1. V-Pt compound VPt in P4/mmm, (100) in-plane biaxial strain of +1.5%: vdW-DF2 (remark: without LO-TO splitting) highest Γ-point phonon frequency 172 cm-1
2. AlAsIn<sub>4</sub>Sb<sub>4</sub> in R3m: r2SCAN ΔH<sub>f</sub> -0.2 eV atom⁻¹
3. Ru7Al in Fmm2: PBEsol electron-phonon coupling constant λ 0.502, mean free path of electrons at 300 K 3.357 nm
4. Hf-Rh-Ga compound Hf<sub>4</sub>RhGa in P4/mmm: SG4 ΔH<sub>f</sub> -0.5 eV atom⁻¹